Simulation summary

the aqueous cleavage of the Si-N bond of Si(NHSiH3)2F-NHSiH3 (a cluster model of silicon nitride) by water (helped by H3PO4), 3 further explicit waters, etchant at 1 mol/L, associative path by LC-ωPBE-D3(BJ)/SMD//B3LYP-D4 (remark: this method missed its lab check) => Gibbs energy of the seventh transition state relative to the separated reactants (H transfer, 25 °C) 9.0 kJ/mol, Gibbs energy of the seventh intermediate relative to the separated reactants (adduct, 25 °C) 9.1 kJ/mol, Gibbs energy of the eighth transition state relative to the separated reactants (Si-N breaks, 25 °C) 25.2 kJ/mol, Gibbs energy of the product complex relative to the separated reactants (25 °C) -25.3 kJ/mol
dissociation of SiI₂N(C(CH₃)(NCH₃))(CH₃)* into SiIN(C(CH₃)(NCH₃))(CH₃)* and I* on Si-terminated NiSi₂(111) by r2SCAN+rVV10//rev-vdW-DF2 (remark: the same calculation in rev-vdW-DF2 missed its lab check; no saddle was found on the path) => energy of the proposed path's top above the adsorbed reactant 0.00 eV
amorphous InGaZnO4 of low density (5.24 g/cm³), Ga atom (bonded to 4 O; 3.60 Å from the defect) at interstitial H (charge +1; as a hydroxyl; nearest metals Ga at 2.4 Å, Zn at 2.7 Å, Zn at 2.9 Å, Zn at 2.9 Å and Ga at 3.1 Å) by r2SCAN (remark: such values missed their lab check; a learned potential made the glass; the sign means little, as η is near 1) => quadrupole coupling C_Q of ⁷¹Ga -10.1 MHz, field-gradient asymmetry η 0.98
SiI2 adsorbed on Si-terminated ZrSi2(021) (axes c < a < b) by optB88-vdW//rev-vdW-DF2 (remark: the same calculation in rev-vdW-DF2 missed its lab check on binding energies) => harmonic free energy of adsorption at 10 Pa (200 °C) -1.09 eV, harmonic free energy of adsorption at 10 Pa (300 °C) -0.82 eV, harmonic free energy of adsorption at 10 Pa (400 °C) -0.56 eV
4H-SiC(0001) slab with every top-layer silicon atom terminated by one hydrogen atom, reaction Si-H* + MoOCl4 → Si-MoOCl3* + HCl, 0.98 nm² cell, gas at 10 Pa by transition-state theory on rev-vdW-DF2//r2SCAN+rVV10 (remark: this method missed its lab check on sticking probabilities; a lower path may exist; a spin crossing wasn't calculated; a structure isn't fully relaxed; an electron probably moves on adsorption; on the hexagonally stacked one of this polytype's two terraces; the product isn't quite the equation's; with estimated vibrations) => log10 of the net rate per site in s⁻¹, ignoring competing reactions (150 °C) -26.6, log10 of the net rate per site in s⁻¹, ignoring competing reactions (250 °C) -21.7, log10 of the net rate per site in s⁻¹, ignoring competing reactions (350 °C) -18.3, log10 of the net rate per site in s⁻¹, ignoring competing reactions (450 °C) -15.9
the reaction CH3NC(CH3)NCH* → CH3NC(CH3)N* + CH* on Al-terminated RuAl(100) by harmonic transition-state theory on rev-vdW-DF2 (remark: this method missed its lab check on barriers) => log10 of the forward rate constant in s⁻¹ (200 °C) 3.1, log10 of the forward rate constant in s⁻¹ (300 °C) 5.0, log10 of the forward rate constant in s⁻¹ (400 °C) 6.3
adsorbed NH on Ni(111) by RPBE//rev-vdW-DF2 (remark: the same calculation in rev-vdW-DF2 missed its lab check) => formation energy (against NH3(g) and H2(g)) 0.28 eV
SiCl₂CH₃* → CH₃* + SiCl₂* on Si-terminated RhSi(011) (MnP-type, b < a < c) by RPBE//rev-vdW-DF2 => activation barrier from the adsorbed reactant 0.85 eV
Ru(0001) (clean surface), (dimethylamino)trimethylsilane adsorbed, 1.01 nm² cell by r2SCAN+rVV10 => molecular adsorption energy (negative if bound) -1.45 eV
bimolecular gas-phase abstraction step H + Al(CH₃)₃ → Al(CH₂)(CH₃)₂ + H₂ by transition-state theory with Eckart tunneling on PBE0-D3(BJ)//ωB97X-D3(BJ) => log10 of the rate constant in cm³ molecule⁻¹ s⁻¹ (100 °C, high-pressure limit) -12.3, log10 of the rate constant in cm³ molecule⁻¹ s⁻¹ (200 °C, high-pressure limit) -11.8, log10 of the rate constant in cm³ molecule⁻¹ s⁻¹ (300 °C, high-pressure limit) -11.5, log10 of the rate constant in cm³ molecule⁻¹ s⁻¹ (400 °C, high-pressure limit) -11.2
gaseous Ga(iPrCp)3 by PBE0-D3(BJ) => shortest Ga-C distance (centre to ligand) 2.014 Å, longest Ga-C distance (centre to ligand) 3.357 Å, intrinsic atomic orbital charge on the central Ga 0.88 e, Bader charge on the central Ga 1.30 e
Si(100) (2×1) reconstructed surface with every dimer atom capped by one H, tricarbonyl(trimethylenemethane)ruthenium adsorbed, 1.18 nm² cell by r2SCAN+rVV10 => shortest distance from the molecule's C to the surface's H 2.86 Å